## monoclinic W<sub>3</sub>TaSSe<sub>7</sub> [Cm], neutral missing Se atom (v<sub>Se</sub>) (site 6 of 7), 24-atom supercell
r2SCAN+rVV10 results
remark: doubtful: the cells may differ in a second way, such as a distortion that only some of them made, so their differences needn't come from the stated change
largest shift of a host atom: 0.083 Å